DFT results

| compound | system | functional | result |
|---|---|---|---|
| aqueous [Cu(C5H5N)(H2O)4]²⁺ | square pyramidal, doublet, ligand bound by 1 ring N; ligand, in any protonation state: pyridine | B3LYP-D4/C-PCM with no outer waters | bond length from Cu to the ligand's ring N 1.977 Å; shortest bond length from Cu to water 2.024 Å; longest bond length from Cu to water 2.235 Å |
| aqueous-phase [Cu(C3H3NS)(H2O)3]+ | distorted tetrahedral, singlet, ligand bound by 1 ring N; ligand, in any protonation state: thiazole | B3LYP-D4/C-PCM with no outer waters | bond length from Cu to the ligand's ring N 1.952 Å; shortest bond length from Cu to water 2.165 Å; longest bond length from Cu to water 2.272 Å |
| [Cu(C3H3N2)2]- in aqueous media | linear, singlet, ligand bound by 2 ring N; ligand, in any protonation state: imidazole | B3LYP-D4/C-PCM with no outer waters | bond length from Cu to the ligand's ring N 1.878 Å |
| aqueous-phase [Cu(C3H4N2)(OH)(H2O)3]+ | square pyramidal, doublet, ligand bound by 1 ring N, protonated at ring N; ligand, in any protonation state: pyrazole | B3LYP-D4/C-PCM with no outer waters | bond length from Cu to the ligand's ring N 2.000 Å; bond length from Cu to hydroxide 1.911 Å; shortest bond length from Cu to water 2.061 Å; longest bond length from Cu to water 2.339 Å |